| Formula | System | Functional | Remark | Lower limit of the common logarithm of the Ru(0001)-to-SiOCH uptake-rate ratio at 150 °C | Upper bound for the uptake rate on Ru(0001) relative to that on SiOCH, as log10, at 150 °C |
|---|---|---|---|---|---|
| bare Ru(0001) versus methylated amorphous SiO₂ (a model of SiOCH), with 2.8 Si-CH₃ and 1.4 OH per nm² | initial uptake of (2,4-dimethylpentadienyl)(ethylcyclopentadienyl)ruthenium after the inhibitor acetylacetone (enol) (100 Pa; a layer with a one-molecule gap in each cell wherever it stays), precursor partial pressure 10 Pa | transition-state theory on r²SCAN+rVV10 (no better than guessing on published processes) | this method missed its lab check on sticking probabilities; first steps on ideal surfaces, not a film's selectivity; one patch of a glass that a learned potential made; the limits are for a further step that takes 1 s or no time; the slab may have a lower form; this approach missed its lab check on selectivity; uptake on Ru(0001) may be too high; uptake on SiOCH may be too low | 11.2 | 12.7 |